Computed values

r²SCAN molecular dynamics run on Si(100)-(2×1), with one Cl on each dimer atom, after 3.4 exchanges per nm² of Cl for F, one impact of a neutral 25 eV Ar atom, incident along the normal, aimed at a point 0.1 Å from the highest Si atom, on a line that passes 0.58 Å from F 1.5 Å above the top and 0.10 Å from Si at the top, slab at 0 K, depths below the host's highest atom, negative above it (remark: one trajectory, not a mean) finished: kinetic energy of the projectile (at 1.2 fs) = 25.02 eV, kinetic energy of the projectile (at 7.1 fs) = 24.89 eV, kinetic energy of the projectile (at 13.1 fs) = 23.18 eV, kinetic energy of the projectile (at 19.7 fs) = 13.83 eV, kinetic energy of the projectile (at 21.3 fs) = 11.15 eV, kinetic energy of the projectile (at 30.3 fs) = 5.85 eV
r²SCAN molecular dynamics run on substrate-free graphene, one impact of a neutral 25 eV Ar atom, incidence along the surface normal, impact parameters of 0.76 Å and 0.86 Å with respect to two first-layer C atoms, surface temperature 0 K, depth counted downward from the top host atom (remark: one trajectory, not a mean) finished: kinetic energy of the projectile (at 74.2 fs) = 1.21 eV, kinetic energy of the projectile (at 99.3 fs) = 1.32 eV